* As$_{2}$Cu$_{2}$F$_{2}$Sr$_{3}$ (space group No. 166): r2SCAN mass density 5.22 g/cc, ΔE vs. competing phases 36 meV/atom, E$_{coh}$ 4.30 eV/atom
* silicon–germanium with 10% germanium content, doped with gallium to 10^15.5 atoms/cm³ and antimony to 10^16 atoms/cm³ and annealed at 300 °C following growth at 900 °C in a hydrogen ambient of 10^−1 bar: our DFT code (r²SCAN) log₁₀ of the free-hole density n$_{h}$ in cm⁻³ 12.27, solid solubility as log10(atoms/cm³) 20.24, dopant chemical potential relative to saturation -0.797 eV
* Ba2NiSi (space group P-6m2), (11-20) surface: r2SCAN γ$_{surf}$ 0.57 J/m^2
* 3C-SiC, doped with 10^18.05 cm⁻³ Al, grown at 1400 °C with anion share 1: VASP (PBEsol with hybrid band edges) (remark: in holes, at the solubility limit) log10 of the maximum achievable doping in cm⁻³ 18.85
* monoclinic Pt$_{3}$Si: r2SCAN mass density 17.10 g/cc, E$_{coh}$ 5.96 eV/atom, total DOS at the Fermi energy 0.16 per eV per atom; vs experiment: density 17.56 g/cm³ (α, low-temperature, GePt3 type)
* sample of WS$_{2}$ with 10^19.3 P and 10^16.6 O dopant atoms per cubic centimeter that was grown at 1100 °C (anion share 0.55, hydrogen pressure 10^−4 bar) before annealing at 600 °C: our DFT code (r²SCAN) (remark: hydrogen from H2 or its compound with the anion, whichever gives it the lower chemical potential; in holes, at the solubility limit) log10 of the maximum achievable doping in cm⁻³ 18.65
* (331) IrSnY$_{2}$ surface (space group No. 225): r²SCAN+rVV10 γ$_{surf}$ 0.88 J/m^2
* Cl–Si–Si–PH2 dimers at +1% strain: Quantum ESPRESSO (PBE, equivalent core) ΔBE(Si 2p, left atom) 0.72 eV, ΔBE(Si 2p, right atom) 0.17 eV
* (001) Be$_{4}$Cu$_{2}$Ni$_{3}$Zn$_{2}$ surface (space group No. 139), no spin: r2SCAN γ$_{surf}$ 1.25 J/m^2
* BaCu$_{4}$O$_{4}$Sr (space group No. 119): r2SCAN magnetic moment per atom 0.00 Bohr magnetons per atom
* AcAlN$_{2}$ (space group No. 122): r²SCAN+rVV10 mass density 7.87 g/cc, E$_{coh}$ 5.67 eV/atom
* F$_{5}$Tl$_{3}$Zn (space group No. 1): r2SCAN ΔE vs. competing phases 46 meV/atom
* Hg$_{2}$O$_{4}$Si (space group No. 70): r2SCAN atomic volume 14.3 Å³ per atom
* negatively charged NV center in diamond with back-site silicon, a strain of (+0.5%, +0.5%, 0%) and isotopic abundances of 0.555% ¹³C and 10% ²⁹Si: r²SCAN hyperfine tensors in a cluster-correlation expansion inhomogeneous spin coherence time 3.07 µs, spin coherence time T$_{2}$ 1.78 ms
* Al$_{4}$BaSr (space group No. 44), interstitial H atom (H$_{\mathrm{i}}$): r2SCAN binding energy (BE) of one additional H atom 0.12 eV, change in cell volume induced by one extra hydrogen atom 5.5 Å^3, change in total magnetization of the cell upon insertion of one H atom 0.00 Bohr magnetons
* CrMoO6 (space group C2): HSE06 calculated E$_{gap}$ 3.32 eV
* ZnS with 50% ZnSe, doped with 10^17 cm⁻³ Na, grown at 775 °C with anion share 1 and 10^−1 bar of hydrogen, annealed at 500 °C: our DFT code (r²SCAN) (remark: hydrogen from H2 or its compound with the anion, whichever gives it the lower chemical potential) log₁₀ of the free-hole density n$_{h}$ in cm⁻³ 16.94, dopant chemical potential relative to saturation -0.238 eV
* NV defect (q = −1) in 3C-SiC with one Sn atom in a back position and isotopic fractions of 2.48% carbon-13 and 1.8% silicon-29: VASP (PBE) and PyCCE Fermi contact hyperfine coupling a of ¹³C at C1 60.1 MHz, number of nuclear memories per center 0.380, inhomogeneous spin coherence time 2.19 µs, spin coherence time T$_{2}$ 1.46 ms
* HfO2: the (−111) surface of monoclinic HfO2 with 5 F and 1 H added, and 2 O removed, structure 73be28: our DFT code (PBEsol) energy change from the start -1.82 eV
* SrPr3Ni4 (space group P21/m): r2SCAN (remark: 4f moments left out) magnetic moment per atom 0.00 Bohr magnetons per atom
* AcO$_{4}$Pa (space group No. 166): r²SCAN, with faces that PET-OMat relaxed and DFT didn't E$_{f}$ of a 5 nm particle (ML-relaxed slabs, no DFT relaxation) -3.854 eV/atom
* BeGa2Se4 (space group I-4): r2SCAN formation energy per atom -0.78 eV/atom
* benitoite-type BaO$_{9}$Si$_{4}$, ion: Cu, by: interstitial, directions: 1: r²SCAN (on a learned potential's structures, which DFT didn't relax again where its forces were small, with any size correction from that potential's own relaxations) E$_{m}$(Cu_i) 1.34 eV
* BaTh2Au2Si4 (space group P-6m2): PBE mass density 8.75 g/cc, ΔE vs. competing phases 7 meV/atom, E$_{coh}$ 5.03 eV/atom, total DOS at the Fermi energy 0.29 per eV per atom